Calculated properties

When MoGeO2 [R-3m, no. 166] (uniaxial strain ε = -3% along [11-20]) is calculated with r²SCAN, the density of states within about 0.2 eV of the Fermi level is 0.329 states/eV per atom, the mean Fermi velocity is 6.358 10⁵ m/s and the uniaxial stress, positive in tension is -7.101 GPa.
When TaRu5Si4 [P4/mmm, no. 123] ((110) in-plane biaxial strain of +0.75%) is calculated with GGA-PBEsol, the density of states within about 0.2 eV of the Fermi level is 0.374 states/eV per atom and the mean in-plane stress, positive in tension is 2.941 GPa.
When Ir3Au [Cmmm, no. 65] (keeping the Pt3Au lattice) is calculated with GGA-PBEsol, the density of states within about 0.2 eV of the Fermi level is 1.562 states/eV per atom, the Drude plasma energy (mean over directions) is 6.723 eV and the resistivity times mean free path, ρλ (mean over directions) is 4.986 10⁻¹⁶ Ω m².
We ran HSE on LaY2Sn [P4/mmm] and found that its density of states within about 0.2 eV of the Fermi level is 1.086 states/eV per atom.
We ran revTPSS on ordered TiTa0.5Nb1.5 [Cmmm, no. 65] (keeping the Ti2TaMo3 lattice) and found that its density of states within about 0.2 eV of the Fermi level is 1.643 states/eV per atom.
When BaNiGa [P6_3/mmc, no. 194] is calculated with LDA, the density of states within about 0.2 eV of the Fermi level is 0.976 states/eV per atom.
When HfTaMg2 [P4/mmm, no. 123] is calculated with OFR2, the density of states within about 0.2 eV of the Fermi level is 0.960 states/eV per atom and the mean Fermi velocity is 3.433 10⁵ m/s.
When SrAu2Cd [R-3m, no. 166] is calculated with LDA, the density of states within about 0.2 eV of the Fermi level is 0.387 states/eV per atom and the mean Fermi velocity is 8.580 10⁵ m/s.
When AuPt [Pmmn] is calculated with optB88-vdW, the density of states within about 0.2 eV of the Fermi level is 1.020 states/eV per atom and the mean Fermi velocity is 3.422 10⁵ m/s.
When In4AsP2Te [Cmmm, no. 65] is calculated with HSE, the density of states within about 0.2 eV of the Fermi level is 0.240 states/eV per atom.
When Sc2PdAl3 [R-3m, no. 166] is calculated with MS1, the density of states within about 0.2 eV of the Fermi level is 0.653 states/eV per atom.
We ran r2SCAN+SOC on Ca6PtAg [Amm2] (+2.25% uniaxial strain along [010], other dimensions held) and found that its density of states within about 0.2 eV of the Fermi level is 0.686 states/eV per atom, its energy relative to the unstrained cell is 2.215 meV/atom and its uniaxial stress, positive in tension is 0.999 GPa.
We ran r²SCAN on SrAuPtSi2 [I-4m2, no. 119] and found that its density of states within about 0.2 eV of the Fermi level is 0.436 states/eV per atom, its Drude plasma energy (mean over directions) is 5.427 eV, its Drude plasma energy (in the basal plane) is 5.394 eV, its Drude plasma energy (along c) is 5.493 eV, its resistivity times mean free path, ρλ (mean over directions) is 12.96 10⁻¹⁶ Ω m² and its resistivity times mean free path, ρλ (in the basal plane) is 12.86 10⁻¹⁶ Ω m².
We ran GGA-PBEsol on YZr2Rh3 [P4/mmm] and found that its density of states within about 0.2 eV of the Fermi level is 0.801 states/eV per atom.
We ran rSCAN on MgSnTe2 [R-3m, no. 166] (pressure: 2 GPa) and found that its density of states within about 0.2 eV of the Fermi level is 0.022 states/eV per atom.
We ran GGA-PBEsol on Ca2CuIn [P4/mmm] and found that its density of states within about 0.2 eV of the Fermi level is 0.696 states/eV per atom, its Drude plasma energy (mean over directions) is 5.403 eV, its Drude plasma energy (in the basal plane) is 5.766 eV, its Drude plasma energy (along c) is 4.591 eV, its resistivity times mean free path, ρλ (mean over directions) is 11.89 10⁻¹⁶ Ω m² and its resistivity times mean free path, ρλ (in the basal plane) is 11.48 10⁻¹⁶ Ω m².
When Ti5Mo3 [Cmmm, no. 65] is calculated with r²SCAN, the density of states within about 0.2 eV of the Fermi level is 1.219 states/eV per atom.
When VNbN2 [Pmm2, no. 25] (keeping the TaNbN2 lattice) is calculated with r2SCAN+SOC, the density of states within about 0.2 eV of the Fermi level is 0.107 states/eV per atom.
We ran TASK on Ir5Cu [P4/mmm, no. 123] and found that its density of states within about 0.2 eV of the Fermi level is 0.870 states/eV per atom.
When SrPd2SiP [I4mm, no. 107] is calculated with r²SCAN, the density of states within about 0.2 eV of the Fermi level is 0.413 states/eV per atom.
We ran r²SCAN on PdAu7 [Fm-3m] and found that its density of states within about 0.2 eV of the Fermi level is 0.292 states/eV per atom.
When ordered Zr0.25Ti0.75N [Pmmm, no. 47] is calculated with r2SCAN+SOC, the density of states within about 0.2 eV of the Fermi level is 0.389 states/eV per atom.
We ran WC on ZrZn2 [P63/mmc] and found that its density of states within about 0.2 eV of the Fermi level is 0.317 states/eV per atom.
We ran HSE on Pd2NiIn4 [R-3m, no. 166] and found that its density of states within about 0.2 eV of the Fermi level is 0.344 states/eV per atom.
We ran MS-B86bl on HfMo5Ge2 [P-4m2, no. 115] and found that its density of states within about 0.2 eV of the Fermi level is 0.465 states/eV per atom.
We ran optB88-vdW on InSn [P4/mmm, no. 123] (pressure: 2 GPa) and found that its density of states within about 0.2 eV of the Fermi level is 0.534 states/eV per atom and its mean Fermi velocity is 10.83 10⁵ m/s.
We ran rVV10 on TaSe2 [R-3m] (+3% biaxial strain in the (0001) plane) and found that its density of states within about 0.2 eV of the Fermi level is 0.673 states/eV per atom, its mean Fermi velocity is 4.119 10⁵ m/s, its energy relative to the unstrained cell is 16.80 meV/atom and its mean in-plane stress, positive in tension is 3.653 GPa.
We ran AM05 on Cr3FeAl4 [P4/mmm] (remark: not the ground state) and found that its density of states within about 0.2 eV of the Fermi level is 0.816 states/eV per atom, its spin polarisation near the Fermi level is -31.97 % and its largest spin moment on one atom is 2.439 μB.
We ran rSCAN on ThCr2Si2-type BaRu2As2 and found that its density of states within about 0.2 eV of the Fermi level is 0.344 states/eV per atom.
When Ti4Cr [I4/m] (-3% biaxial strain in the (001) plane) is calculated with BLYP, the density of states within about 0.2 eV of the Fermi level is 1.533 states/eV per atom, the energy relative to the unstrained cell is 18.89 meV/atom and the mean in-plane stress, positive in tension is -6.154 GPa.
When CuCd2GaO4 [I-42m] is calculated with optB86b-vdW, the density of states within about 0.2 eV of the Fermi level is 0.331 states/eV per atom, the spin polarisation near the Fermi level is -63.52 % and the largest spin moment on one atom is 0.123 μB.
When Y4N3 [Pm-3m, no. 221] is calculated with HSE, the density of states within about 0.2 eV of the Fermi level is 0.304 states/eV per atom.